PET-MAD-S 1.6 (machine-learned potential) run on RhPdZnAl in P4mm, (110) surface, 4.3 Å film finished: specific surface energy = 1.74 J/m2
PBEsol run on TlSbTeO6 in P312 (remark: without LO-TO splitting) finished: highest optical phonon frequency at Γ = 645 cm-1